- CaPb₂Te₃ (P3̄m1, No. 164): DFT-PBEsol volume 32.9 Å^3/atom